Q: What does LAK ΔSCF on r2SCAN geometries give for an In atom (neighbours O at 2.03, 2.06, 2.15, 2.17 and 2.21 Å; nearest metal Ga at 3.17 Å) in amorphous In-Ga mixed oxide with a molar In-to-Ga ratio of 1:1 (pristine, quenched model 1) (remark: not checked against measurements; a learned potential made the glass)?
A: The In 3d core-level shift (CLS) from the mean In binding energy in the pristine film is -0.13 eV.

Q: What does DFT-PBEsol give for the band of the rock of CH3 bonded to N (mixed with the bend of OH bonded to two Al; the 2nd highest in wavenumber of 3 such; 2 modes per cell) at the reacting site after the step O-H* + SiMe2(NMe2)2 → O-SiMe2(NMe2)* + HNMe2 on hydroxyl-covered (0001) face of alpha-Al₂O₃ with 15.3 bridged OH groups/nm² (1.4 nm² surface cell) (remark: such values missed their lab check in r2SCAN+rVV10; the product may have lower forms)?
A: The intensity-weighted average harmonic wavenumber is 1156 1/cm.

Q: What does scalar-relativistic MP2 give for an isolated neutral Sr–Cs atom pair (lowest-energy electronic solution found, head-on encounter, energy as ECM) (remark: not checked against measurements)?
A: The r_min(E = 1000 eV) is 0.706 angstrom and the r_min(E = 3000 eV) is 0.4986 angstrom.

Task: estimate the scalar-relativistic CCSD(T) result for an isolated pair of neutral C and Al atoms (lowest electronic state found, spin-unrestricted) (remark: unlike r2SCAN's).
Answer: Nα − Nβ at R = 1.5 Å 3

Q: What does LAK on r2SCAN geometries give for an O atom (bonded to 1 In, 1 Ga and 2 Zn; 2.79 Å from the defect) at interstitial H (charge +1; as a hydroxyl; nearest metals Zn at 2.3 Å, Zn at 2.3 Å, In at 2.6 Å, In at 2.9 Å and In at 3.0 Å) in a-In–Ga–Zn–O with cation ratio In:Ga:Zn = 3:1:2 (remark: such values missed their lab check; a learned potential made the glass)?
A: The NQCC C_Q for ¹⁷O is -2.42 MHz.

Q: What does rev-vdW-DF2 with HSE06 band edges give for Cl in an interstitial position in beta-silicon carbide (atoms exchanged with reservoirs of the pure elements) (remark: a lower state may be missing; not checked against measurements)?
A: The formation energy with the Fermi level at midgap is 7.80 eV and the equilibrium charge state for a mid-gap Fermi level is 1 e.

Q: What does harmonic transition-state theory on optB88-vdW//rev-vdW-DF2 give for MoF(ads) → Mo(ads) + F(ads) on C-covered Mo(110) (8.9 C atoms/nm²) (supercell area of 1.12 nm²) (remark: the same calculation in rev-vdW-DF2 missed its lab check on clean surfaces' barriers; the surface itself rearranges; the layer rearranges into a lower form than its reference; the layer has a lower arrangement that the search missed; the barrier may be too high, as the path starts above the reactants' lowest state; the layer rearranges into a higher form than its reference, and a lower one may exist; may include a further rebuilding of the surface; the barrier may be too low, as DFT didn't follow the whole path)?
A: The log10 of the backward rate constant in site⁻¹ s⁻¹ at 300 °C and unit coverages is 0.7.

Q: What does optB88-vdW//r2SCAN+rVV10 give for the reaction Hf(NEtMe)4 → Hf(NEtMe)3* + NEtMe* (Hf(NEtMe)4 = tetrakis(ethylmethylamido)hafnium) at a full inhibitor layer of acetic acid (bound by AcOH → C2H3O2* + ½ H2; 7.6 per nm²) on clean ruthenium (0001) surface (surface cell area 1.57 nm²) (remark: not checked against measurements; a surface atom is drawn up, over an unknown barrier; from a constrained structure, not a true saddle; its electronic state is in doubt)?
A: The apparent activation energy relative to the separated reactants is 5.09 eV, the barrier height measured from the adsorbed state is 6.01 eV and the increase in TS energy caused by the inhibitor, relative to the uninhibited surface, each at its best site is 7.40 eV.

Q: What does hybrid DFT (HSE06) give for the N_O defect in amorphous InGaZnO₄ (on a host O site, original nearest neighbours Ga (1.83 Å), Ga (1.85 Å) and Zn (1.96 Å)) (remark: a learned potential made the glass; not checked against measurements, and a related check on crystals missed; the RPA puts such levels lower in energy; one site in one model)?
A: The (+/−) defect level below the bottom of the conduction band is 0.96 eV.

Q: What does transition-state theory on r2SCAN+rVV10 give for the reaction O-HfCl3* + iPrOH → O-HfCl2(OiPr)* + HCl (co-reactant's ligand exchange; following O-H* + HfCl4 → O-HfCl3* + HCl; the grafted Hf is bonded to one O and one OH of the surface) on α-cristobalite SiO₂(101) with 4.9 single Si-OH groups per nm² (1.63 nm² supercell) (remark: this method missed its lab check on barriers; the products lie above the transition state)?
A: The base-10 logarithm of the rate constant (s⁻¹) at 400 °C, with the adsorbed state as the initial state is 6.6.

Q: What does HISS give for Rh in an interstitial position in monoclinic hafnium oxide [P2₁/c] (N↑ − N↓ equivalent to 1 μB at q = +4 and 0 μB at q = +3) (remark: an unsure charge correction)?
A: The offset ΔQ of the potential energy curve minima for charge states +4 and +3 is 1.82 amu^½ Å and the maximum displacement of any atom between the q = +4 and q = +3 geometries is 0.07 angstrom.

Q: What does PBEsol ΔSCF on r2SCAN+rVV10 geometries give for a Cl atom (bonded to Si of the surface) of reacted SnCl4 (split into Cl3Sn (on Si) and Cl (on Si)) on Si(100)-(2×1) with two H atoms per dimer, one at each end (surface coverage 0.85 nm⁻²) (remark: not checked against measurements; other products may be lower)?
A: The Cl 2p3/2 core-level shift (CLS) from the line of Cl bound to Sn in gas-phase SnCl₄ is -2.50 eV.